First-principles data

| Crystal | Symmetry | Case | Theory | Result |
|---|---|---|---|---|
| KVO2(SO4) | P212121 | at 300 K | r2SCAN meta-GGA | median group velocity of heat-carrying phonons along the direction of highest thermal conductivity 2.5 km s⁻¹ |
| BaZr4(PO4)6 | R-3 | at 300 K | r2SCAN meta-GGA | thermal-conductivity-weighted median phonon group velocity 1.9 km s⁻¹; median relaxation time τ of the heat carriers 1.4 ps |
| monoclinic K3Co2F7 | C2 | absolute temperature 300 K | r2SCAN+U | thermal-conductivity-weighted median phonon group velocity 2.6 km s⁻¹ |
| rhombohedral Mg3Si9B36C | R3m | absolute temperature 600 K | r2SCAN meta-GGA | thermal-conductivity-weighted median phonon group velocity 2.0 km s⁻¹ |
| tetragonal MgZrWO6 | P42nm | absolute temperature 300 K | r2SCAN meta-GGA | thermal-conductivity-weighted median phonon group velocity 3.1 km s⁻¹ |
| Pt(SO4)2 | C2/m | at 600 K | r2SCAN+rVV10 | median group velocity of heat-carrying phonons along the direction of highest thermal conductivity 2.7 km s⁻¹; median lifetime of heat-carrying phonons along the direction of highest thermal conductivity 2.6 ps |
| Pd(SO4)2 | C2/m | at 600 K | r2SCAN+rVV10 | median speed of heat-carrying phonons along the lowest-κ direction 1.1 km s⁻¹; median lifetime of the phonons responsible for heat conduction along the hardest heat-flow direction 2.6 ps |
| YO(NO3) | Pcca | at 300 K | r2SCAN+rVV10 | median speed of heat-carrying phonons along the lowest-κ direction 1.5 km s⁻¹; median lifetime of the phonons responsible for heat conduction along the hardest heat-flow direction 5.3 ps |
| RbLi2Ga2(BO3)3 | P2/c | at 600 K | r2SCAN meta-GGA | median group velocity of heat-carrying phonons along the direction of highest thermal conductivity 1.7 km s⁻¹; median lifetime of heat-carrying phonons along the direction of highest thermal conductivity 2.3 ps |
| rhombohedral Ag2MnTeO6 | R3 | absolute temperature 300 K | r2SCAN+U | thermal-conductivity-weighted median phonon group velocity 2.3 km s⁻¹ |
| monoclinic vanadium pentoxide | Cc | absolute temperature 300 K | r2SCAN meta-GGA | median speed of heat-carrying phonons along the lowest-κ direction 1.4 km s⁻¹ |
| hexagonal Ba3Co(CN)3 | P63/m | absolute temperature 300 K | r2SCAN meta-GGA | median group velocity of heat-carrying phonons along the direction of highest thermal conductivity 1.7 km s⁻¹ |
| Sr2BN2Br | R-3m | at 300 K | r2SCAN meta-GGA | median speed of heat-carrying phonons along the lowest-κ direction 1.5 km s⁻¹; median lifetime of the phonons responsible for heat conduction along the hardest heat-flow direction 15 ps |
| Mn(SeO4)2 | C2/m | at 300 K | r2SCAN+rVV10 | median group velocity of heat-carrying phonons along the direction of highest thermal conductivity 3.1 km s⁻¹; median lifetime of heat-carrying phonons along the direction of highest thermal conductivity 1.9 ps |
| tavorite iron fluorosulfate | C2/c | absolute temperature 600 K | r2SCAN+U | median group velocity of heat-carrying phonons along the direction of highest thermal conductivity 2.7 km s⁻¹; median lifetime of heat-carrying phonons along the direction of highest thermal conductivity 2.3 ps |
| triclinic Ti2O(PO4)2 | P-1 | absolute temperature 600 K | r2SCAN meta-GGA | median speed of heat-carrying phonons along the lowest-κ direction 1.3 km s⁻¹; median lifetime of the phonons responsible for heat conduction along the hardest heat-flow direction 1.2 ps |
| triclinic TeS | P1 | absolute temperature 300 K | r2SCAN+rVV10 | median speed of heat-carrying phonons along the lowest-κ direction 0.89 km s⁻¹ |
| α-bismuth triborate | C2 | absolute temperature 300 K | r2SCAN meta-GGA | median group velocity of heat-carrying phonons along the direction of highest thermal conductivity 2.9 km s⁻¹ |
| orthorhombic CsPbPO4 | Pnma | absolute temperature 300 K | r2SCAN meta-GGA | median group velocity of heat-carrying phonons along the direction of highest thermal conductivity 1.1 km s⁻¹; median lifetime of heat-carrying phonons along the direction of highest thermal conductivity 3.1 ps |
| monoclinic La2(CN2)3 | C2/m | absolute temperature 300 K | r2SCAN meta-GGA | median group velocity of heat-carrying phonons along the direction of highest thermal conductivity 2.5 km s⁻¹; median lifetime of heat-carrying phonons along the direction of highest thermal conductivity 8.7 ps |
| GeO2 | Ama2 | at 300 K | r2SCAN meta-GGA | median group velocity of heat-carrying phonons along the direction of highest thermal conductivity 2.5 km s⁻¹ |
| hexagonal BaPdO3 | P63cm | absolute temperature 300 K | r2SCAN meta-GGA | thermal-conductivity-weighted median phonon group velocity 4.9 km s⁻¹ |
| orthorhombic phosphorus pentoxide | Fdd2 | absolute temperature 300 K | r2SCAN meta-GGA | median speed of heat-carrying phonons along the lowest-κ direction 1.8 km s⁻¹ |
| RbPbPS4 | P212121 | at 300 K | r2SCAN+rVV10 | median speed of heat-carrying phonons along the lowest-κ direction 1.2 km s⁻¹ |
| LaC2IO6 | C2/c | at 300 K | r2SCAN meta-GGA | median group velocity of heat-carrying phonons along the direction of highest thermal conductivity 2.4 km s⁻¹; median lifetime of heat-carrying phonons along the direction of highest thermal conductivity 6.6 ps |
| hexagonal BiTa7O19 | P-6c2 | absolute temperature 300 K | r2SCAN meta-GGA | median group velocity of heat-carrying phonons along the direction of highest thermal conductivity 2.8 km s⁻¹ |
| monoclinic magnesium dimolybdate | P21/c | absolute temperature 300 K | r2SCAN meta-GGA | median group velocity of heat-carrying phonons along the direction of highest thermal conductivity 1.5 km s⁻¹; median lifetime of heat-carrying phonons along the direction of highest thermal conductivity 2.0 ps |
| cubic Mg4P6N12Se | I-43m | absolute temperature 300 K | r2SCAN meta-GGA | thermal-conductivity-weighted median phonon group velocity 4.4 km s⁻¹ |
| monoclinic KGaP4O12 | C2/m | absolute temperature 300 K | r2SCAN meta-GGA | median speed of heat-carrying phonons along the lowest-κ direction 1.3 km s⁻¹; median lifetime of the phonons responsible for heat conduction along the hardest heat-flow direction 2.4 ps |
| ABW-type RbAlSiO4 | - | absolute temperature 300 K | r2SCAN meta-GGA | median speed of heat-carrying phonons along the lowest-κ direction 1.5 km s⁻¹ |
| orthorhombic AgP2O6 | Cmcm | absolute temperature 300 K | r2SCAN meta-GGA | median speed of heat-carrying phonons along the lowest-κ direction 2.0 km s⁻¹; median lifetime of the phonons responsible for heat conduction along the hardest heat-flow direction 3.5 ps |
| trigonal Pb2(BO3)Br | P321 | absolute temperature 300 K | r2SCAN meta-GGA | median group velocity of heat-carrying phonons along the direction of highest thermal conductivity 1.1 km s⁻¹ |